Simulation summary

Ru(Me-amd)2(CO)₂/H₂O thermal ALD process for Ru on Ru(0001), doses: 10 Pa for 2 s then 100 Pa for 10 s, with 5 s purges, Me-amd: N,N'-dimethylacetamidinate / a mean-field microkinetic model on r2SCAN+rVV10//rev-vdW-DF2 (worse than guessing on published processes) (remark: this model missed its lab check; the model has no sink for the precursor's carbon, so any that stays limits growth; self-limited growth) / net Ru loading per cycle at T = 300 °C 2.7 atoms/nm² / net Ru loading per cycle at T = 400 °C 3.9 atoms/nm²